Computed values

At the r²SCAN level, CaC$_{2}$-I (I4/mmm, No. 139) (uniaxially strained by +1% along [110]) shows an energy difference ΔE with respect to the unstrained lattice of 0.463 meV/atom and a σ$_{uniaxial}$ (tensile > 0) of 1.022 GPa.